Task: estimate the r2SCAN+rVV10 result for an adatom of N on free-standing monolayer h-BN (remark: not checked against measurements).
Answer: binding energy of the free neutral atom to the sheet (positive if bound) 0.20 eV

Q: What does TASK on r2SCAN geometries give for Si-substituted R3m InGaZnO4 (Ga-site fraction 6.25%, dopant density 7.7×10²⁰ cm⁻³) (crystal with Ga and Zn in separate layers, periodic array of neutral dopants, at the undoped r2SCAN lattice, no spin-orbit coupling) (remark: not checked against measurements)?
A: The E_F − E_CBM of the pure host at equal electron concentration with a homogeneous compensating background charge is 0.925 eV.

Task: estimate the HSE06 on r2SCAN+rVV10 geometries result for 4H-structured AgTaO3 (stress-free) (remark: not checked against measurements; the 4H hexagonal cell's phonons weren't tested).
Answer: energy with the perovskite phase taken as zero 328.7 meV per formula unit

Task: estimate the CCSD(T)//ωB97X-D3(BJ) result for the dipolar dissociation (DD) channel e⁻ + RuI(CO)3 → I⁻ + [Ru(CO)3]⁺ + e⁻ (gas phase) (remark: not checked against measurements).
Answer: 0 K thermochemical limit for the reaction 7.00 eV

Task: estimate the rev-vdW-DF2 result for the reaction NH* → H* + N* on Ru(10-15) (remark: not checked against measurements).
Answer: ΔE_rxn (species adsorbed separately) -0.24 eV

Task: estimate the r2SCAN result for an O atom (bonded to 1 Ga and 3 Zn at 1.84 to 2.26 Å) in a-InGaZnO (In:Ga:Zn = 1:3:6) (defect-free, quenched sample 1) (remark: such values missed their lab check; a learned potential made the glass; the sign means little, as η is near 1).
Answer: ¹⁷O NMR quadrupolar coupling parameter C_Q 4.01 MHz and asymmetry parameter η of the electric field gradient tensor 0.90

Q: What does r2SCAN + transition-state theory with a kT/h prefactor give for an O vacancy near the interface of amorphous Al2O3 on amorphous InGaZnO4 (0.4 Å into the amorphous Al2O3 from interface 2, total charge +1, reaction: H in the O vacancy → the vacancy + H on a nearby anion) (remark: one path at one site in one model; not checked against measurements)?
A: The log10 of the ZPE-corrected forward rate constant in s⁻¹ at 125 °C is -6.1 and the log10 of the ZPE-corrected forward rate constant in s⁻¹ at 400 °C is 1.9.

Task: estimate the HSE06 on r2SCAN geometries result for an O atom (bonded to 1 In, 2 Ga and 1 Zn; 2.65 Å from the defect) at an O vacancy (charge 0; the missing O was bonded to 2 In and 2 Zn; nearest metals Zn at 1.5 Å, Zn at 1.9 Å, In at 1.9 Å, In at 2.4 Å and Ga at 3.5 Å) in amorphous InGaZnO4 (cooled at 270 K/ps) (remark: such values missed their lab check; a learned potential made the glass).
Answer: ¹⁷O NMR quadrupolar coupling parameter C_Q 2.37 MHz

Q: What does r2SCAN give for a Ga atom (with a share of the trapped electrons; neighbours O at 1.96, 1.97, 1.98 and 2.17 Å; nearest metal Ga at 2.52 Å; 1.72 Å from the defect) at an O vacancy (charge 0; the missing O was bonded to 3 Ga; nearest metals Ga at 1.3 Å, Ga at 1.7 Å, Ga at 2.4 Å, Ga at 3.3 Å and Ga at 3.7 Å) in amorphous Ga2O3 (remark: a learned potential made the glass)?
A: The increase in s-electron count within the atomic sphere relative to the same atom without the defect is 0.09.

Q: What does PBEsol + dilute-defect thermodynamics give for an Al antisite on the Zr site (Al(Zr)) in cubic AlZr3 (#221) (remark: not checked against measurements)?
A: The effective E_f of the defect in stoichiometric material at low T is 0.87 eV.

Task: estimate the ωB97M-V//r2SCAN+rVV10 result for tetrakis(dimethylamido)molybdenum adsorbed on amorphous SiO2 with 4.1 OH per 100 Å² of surface (1.45 nm² cell) (remark: not checked against measurements; one patch of a glass that a learned potential made; the slab has a lower form).
Answer: adsorption energy for molecular (undissociated) adsorption, negative if favourable -1.30 eV

Task: estimate the r2SCAN+rVV10 result for the reaction Si-N + H2O → Si-OH + H-N of one molecule with one Si-N bond in amorphous SiOCN with 11% H (modelled as Si40O40N18C10H14) (at one 1.72 Å bond picked as typical, with the attacked Si bonded to 2 O and 2 N, and the leaving N to 3 Si at angles of 122° and 127° to the bond, at the transition state) (remark: the glass is a bond-switching model; the attacked bond doesn't fully break).
Answer: ν_imag (rest of the glass frozen) 980 cm⁻¹, r(Si_attacked–N_leaving) 1.87 Å, Si(attacked)–O(molecule) distance 1.91 Å, distance of the transferred hydrogen atom from the molecule's oxygen atom 1.34 Å and separation between the departing nitrogen and the hydrogen being transferred 1.21 Å

Task: estimate the PBEsol result for polar orthorhombic (Pca21) HfO2 with Y on 6.25% of the cation sites and compensating vacancies on 1.56% of the O sites (stress-free, one quasi-random Hf30Y2O63 cell, lowest unconstrained path found for polarization reversal in 32 formula units) (remark: not checked against measurements).
Answer: energy barrier to polarisation reversal, ΔE_b 50.5 meV per formula unit

Task: estimate the r2SCAN+rVV10 result for 4L WSe2 (AbA/BcB/CaC/AbA) (sites lettered from the bottom, anions in capitals, in an applied vertical field D/ε0, positive upward, atoms held fixed, steps are vacuum above minus below, without the applied field's own drop) (remark: not checked against measurements).
Answer: electrostatic potential step at D/ε_0 = -2 V/nm -4607.8 mV, electrostatic potential step at D/ε_0 = -1 V/nm -2363.2 mV, electrostatic potential step at D/ε_0 = -0.4 V/nm -1031.5 mV, electrostatic potential step at D/ε_0 = 0 V/nm -143.6 mV, electrostatic potential step at D/ε_0 = 0.4 V/nm 744.2 mV and electrostatic potential step at D/ε_0 = 1 V/nm 2075.8 mV

Task: estimate the HSE06 (partly with r2SCAN force constants) + T-matrix and Boltzmann transport result for interstitial Ni in zinc-blende AlAs (F-43m) (neutral, 1e20 defects/cm³, 300 K, relaxation-time approximation) (remark: the same calculation in r2SCAN missed its lab check; rough, as an atom is too loosely held to be harmonic).
Answer: phonon frequency at 50% cumulative lattice thermal conductivity 1.6 THz and mean free path below which phonons carry 50% of the heat 250 nm

Q: What does r2SCAN ΔSCF on r2SCAN+rVV10 geometries give for a C atom (in C2H3O2; bonded to 3 H and C) of reacted acetic acid (split into C2H3O2 (on Hf) and H (on O)) on hydroxylated monoclinic HfO2(-111), with 2.3 terminal OH and 2.3 bridging OH per nm² (coverage 0.76 per nm²) (remark: not checked against measurements; other products may be lower)?
A: The C 1s XPS chemical shift referenced to the C atom bonded to C and 3 H in the free AcOH molecule is -0.86 eV, the initial-state contribution to the C 1s core-level shift relative to C bonded to 3 H and C in gas-phase AcOH is 0.30 eV and the final-state contribution to the C 1s core-level shift relative to C bonded to 3 H and C in gas-phase AcOH is -1.16 eV.

Task: estimate the HSE06 on r2SCAN+rVV10 geometries result for layered hexagonal Al0.67Sc0.33N (held flat) where O fills 6.25% of the anion sites and compensating vacancies fill 2.08% of the cation sites (stress-free, one quasi-random Al31Sc16N45O3 cell) (remark: this method missed its lab check).
Answer: calculated band gap (counting any defect levels) 2.93 eV

Q: What does DD-PBE0 on HSE06 geometries give for a Zn–Ge defect pair (Zn(Si)–Ge(Si)) in silicon (charge 0, spin 1, about Cs symmetry, nucleus: Si with 4 Si at 2.36 to 2.37 Å, 6.68 Å from the atom with the most spin, mean of 2 alike) (remark: the ground state is unsure)?
A: The net unpaired spin inside the atomic Voronoi polyhedron is 0.030 electrons.

Task: estimate the PBEsol result for S on a lattice site (S(Cu)) in copper (remark: this method missed its lab check).
Answer: defect relaxation volume 3.2 Å^3, biaxial strain coefficient of the formation energy, (111) plane, tensile strain positive -42 meV/% and strain coefficient of the formation energy for uniaxial stress along [100], tension positive -6 meV/%

Task: estimate the LAK result for TlCu2Te2 (I4/mmm) (r2SCAN structure).
Answer: average Fermi velocity 5.92 ×10⁵ m/s

Q: What does DD-PBE0 give for H interstitial in amorphous In-Zn-O (In:Zn = 5:1) (174-atom sample no. 4, Fermi level at the conduction band minimum, against ½H2) (remark: a learned potential made the glass; not checked against measurements; includes a lasting rearrangement of the glass)?
A: The minimum E_form over sites (q = -1, hydroxyl next to 2 trapped electrons) is -0.45 eV.

Q: What does r2SCAN give for a C dopant on an O site (C(O)) in c-indium oxide (remark: this charge state isn't settled)?
A: The net atomic charge of C from Bader analysis, defect charge state -1 is -1.28 e.

Q: What does RPBE//rev-vdW-DF2 give for Si-terminated NiSi2(111) slab with adsorbed cyclo[CH(SiH3)CHCHCHCH] (remark: the same calculation in rev-vdW-DF2 missed its lab check)?
A: The binding energy to the surface (negative if bound) is -0.21 eV and the formation energy w.r.t. SiH4(g) + CH4(g) + H2(g) is 6.46 eV.

Q: What does B3LYP-D4/C-PCM with no outer waters give for aqueous [Ru(S2O3)(H2O)5]⁺ (octahedral, doublet, ligand bound by 1 S; ligand, in any protonation state: thiosulfate)?
A: The highest normal-mode frequency (harmonic) is 3794 cm⁻¹.